DFT results

scission of chemisorbed SiH<sub>3</sub>N(CH<sub>3</sub>)<sub>2</sub> into adsorbed N(CH<sub>3</sub>)<sub>2</sub> and adsorbed SiH<sub>3</sub> on CsCl-type RuSi(110) with Ru/Si termination
functional: rev-vdW-DF2
remark: not checked against measurements
reaction energy relative to isolated adsorbed species, without coadsorbate interactions: 0.64 eV

wurtzite GaN(0001) thin-film capacitor with its top and bottom Cu(111) electrodes shorted together, thickness 8 cation planes, fcc-Cu strained in plane to the ferroelectric, atomically sharp interfaces, monodomain, plane index increasing along P
functional: r2SCAN+rVV10
remark: not checked against measurements
DOS at the Fermi level in cation layer 1: 0.013 per eV per cation
DOS at the Fermi level in cation layer 2: 0.0021 per eV per cation
DOS at the Fermi level in cation layer 3: 0.00029 per eV per cation
DOS at the Fermi level in cation layer 4: 7.9e-05 per eV per cation
DOS at the Fermi level in cation layer 5: 0.00035 per eV per cation
DOS at the Fermi level in cation layer 6: 0.0020 per eV per cation